Simulation summary

Q: What does r2SCAN meta-GGA give for Mn at the Σ13 (510)[001] STGB in fcc Cu (substituting on the most open Cu site, one solute atom per 0.98 nm²) (remark: this method missed its lab check)?
A: The segregation energy from a substitutional site in bulk Cu (negative if bound) is -0.60 eV.